Simulation summary

Formula  Symmetry  Functional  Intraband plasma frequency [eV]  Fermi velocity v_F (rms) [×10⁵ m/s]  Product of resistivity and mean free path [×10⁻¹⁶ Ω m²]  Minimum plasma energy ħω_p [eV]  Maximum plasma frequency [eV]  Figure of merit ρλ along the optimal transport axis [×10⁻¹⁶ Ω m²]
Cu2 Hf3 Ni1 Zn3  #189  r2SCAN meta-GGA  3.59  3.35  13.8  2.34  5.26  6.25
Fe3 Ge1 Ni6  #11  r2SCAN meta-GGA  3.80  3.17  15.4  3.57  4.13  10.9
Sc1 Zr1  #12  r2SCAN meta-GGA  3.01  2.59  15.8  2.63  3.33  13.4
P1 Sn3 Y5  #193  r2SCAN meta-GGA  0.68  1.90  229  0.68  0.69  198